crystal; symmetry; functional; maximum principal index of refraction at λ = 633 nm
ilmenite-type magnesium metastannate; R-3, no. 148; r²SCAN with the gap of HSE06, with independent particles; 1.88